DFT results

When MgNiP2O7 (P21) is calculated with derived from Berry phases under strain for piezoelectricity (r²SCAN+U, with HSE06's ε∞), the clamped piezoelectric film sensing FoM is 5.8 GV/m.